{"compound": "tetragonal Ni7AlSi2 (nickel aluminum silicide)", "space_group": "I4/mmm, no. 139", "method": "r2SCAN", "field gradient Vzz (Al) [×10²¹ V/m²]": -0.50, "field gradient's asymmetry (Al)": 0.00, "quadrupole coupling size (Al) [MHz]": 1.77, "highest NQR line (Al) [MHz]": 0.531, "field gradient Vzz (Si) [×10²¹ V/m²]": 0.39, "field gradient's asymmetry (Si)": 0.00}
{"compound": "monoclinic Y6NiTe5 (yttrium nickel telluride)", "space_group": "C2/m, no. 12", "method": "r2SCAN+rVV10", "bulk modulus [GPa]": 54}
{"compound": "rhombohedral Na4UHf3S8 (sodium uranium hafnium sulfide)", "space_group": "R-3m, no. 166", "method": "r2SCAN", "nearest neighbours (Hf–S) [Å]": 2.60, "nearest neighbours (U–S) [Å]": 2.73, "nearest neighbours (Na–S) [Å]": 2.75}
{"compound": "trigonal YAcPuO6 (yttrium actinium plutonium oxide)", "space_group": "P-31c, no. 163", "method": "r2SCAN+U", "nearest neighbours (Pu–O) [Å]": 2.07, "nearest neighbours (Y–O) [Å]": 2.26, "nearest neighbours (Ac–O) [Å]": 2.56}
{"compound": "tetragonal Cs2VBr2Cl4", "space_group": "I4/mmm, no. 139", "method": "HSE06", "sizes of the largest moments within atomic spheres (V) [μB]": 0.96}
{"compound": "K3MnCr2Se6", "space_group": "C2/m", "method": "r2SCAN", "electrons per atom (filled shells, K 3p)": 6.0, "band centre from the Fermi level (filled shells, K 3p) [eV]": -14.54, "electrons per atom (filled shells, Mn 3d)": 5.2, "band centre from the Fermi level (filled shells, Mn 3d) [eV]": -3.48, "electrons per atom (filled shells, Cr 3d)": 4.7, "band centre from the Fermi level (filled shells, Cr 3d) [eV]": -2.37}
{"compound": "trigonal HgNi2S3 (mercury nickel sulfide)", "space_group": "P-3m1, no. 164", "method": "HSE06", "theoretical band gap with spin-orbit coupling [eV]": 0.00}
{"compound": "rhombohedral Sr-Rh-Zn-Ga compound SrRhZnGa", "space_group": "R3m, no. 160", "method": "r2SCAN", "width of hyperbolic range [eV]": 0.00, "mean interband ε2 from 800 to 2500 nm": 27}